Simulation summary

cubic Na2InBi in Fm-3m, #225 by DFT (r2SCAN) → net magnetic moment 0.00 μB per atom
hexagonal Lu3Pt5Sn2 in P63/mmc, #194 by DFT (r2SCAN) → net magnetic moment 0.00 μB per atom
LiZn2AlTe4 in I-42m by r²SCAN+rVV10 → net magnetic moment 0.00 μB per atom
cubic Y2CuIn in Fm-3m, #225 by DFT-PBE → net magnetic moment 0.00 μB per atom